DFT results

At the AM05 level, SiC (P3m1) (+3% uniaxial strain along [11-20]) shows a strain energy per atom of 12.68 meV atom⁻¹ and an axial stress under uniaxial loading (tensile positive) of 12.92 GPa.
At the PET-OMat-S (machine-learned potential) level, CuGe<sub>3</sub>NiO<sub>8</sub> (Cm, #8) (ε<sub>biax</sub> = -0.75% in the (100) plane) shows a volume per atom of 11 Å³ per atom.
At the PBEsol level, ordered Ga<sub>0.25</sub>Al<sub>0.75</sub>Sb<sub>0.25</sub>As<sub>0.75</sub> (R3m, #160) shows a volume per atom of 24 Å³ per atom.
At the PET-MAD-S 1.6+D3(BJ) (machine-learned potential) level, At<sub>3</sub>BrHf<sub>4</sub>N<sub>4</sub> (Fmm2, #42) shows a shear modulus (VRH average) of 28.65 GPa, a Hill-averaged Young's modulus of 70.27 GPa, a frequency of the highest optical mode at Γ in the computed cell of 768.2 cm-1, an E<sub>mix</sub> (ref. HfNAt and HfNBr, both Pmmn) of 5.597 meV atom⁻¹ and a Poisson's ratio (Hill) of 0.226.
According to CHGNet 0.3.0 (machine-learned potential), hcp Mg (P6<sub>3</sub>/mmc, #194) (uniaxial strain ∥ [11-20]: -3.6%) has a strain energy per atom of 2.633 meV atom⁻¹ and an axial stress under uniaxial loading (tensile positive) of -1.040 GPa.
According to r²SCAN, In3GaP2Sb2 (C2) has a computed E<sub>g</sub> (direct) of 0.526 eV.
At the HSE06 level, GeLaPRu<sub>2</sub> (I4mm, #107) shows a D(E) averaged from about 0.2 eV below to about 0.2 eV above E<sub>F</sub> of 0.332 states/eV per atom, a shear modulus (VRH average) of 92.97 GPa, a Hill-averaged Young's modulus of 227.0 GPa, a second-order elastic constant C<sub>11</sub> of 302.2 GPa, a second-order elastic constant C<sub>12</sub> of 106.2 GPa and a second-order elastic constant C<sub>13</sub> of 78.08 GPa.
According to PET-MAD-S 1.6 (machine-learned potential), AlI<sub>3</sub>Na<sub>2</sub> (Immm, #71) has a lowest optical-branch frequency at the BZ center (negative for an imaginary mode) of -38.13 cm-1.